Calculated properties

Calculations on substitutional osmium on the aluminum site (Os_{Al}) in sapphire (alumina) (charge -2, spin 1/2, about C1 symmetry, nucleus: Al with 6 O at 1.74 to 2.05 Å, 3.53 Å from the atom with the most spin) with DD-PBE0 on HSE06 geometries (remark: this charge is never the stable one; the isotropic part lacks core polarization) yield an isotropic hyperfine parameter a for ²⁷Al of 4.63 MHz and a ²⁷Al anisotropic hyperfine constant b (A∥ = a + 2b) of 0.81 MHz.

Calculations on a silicon–magnesium defect pair (Si_{Al}–Mg_{Al}) in w-aluminum nitride (charge +1, spin 1/2, about C1 symmetry, nucleus: Al with 4 N at 1.87 to 1.91 Å, 1.91 Å from the atom with the most spin) with PBEsol on HSE06 geometries (remark: the isotropic part lacks core polarization) yield an isotropic hyperfine parameter a for ²⁷Al of -15.1 MHz and a ²⁷Al anisotropic hyperfine constant b (A∥ = a + 2b) of 0.45 MHz.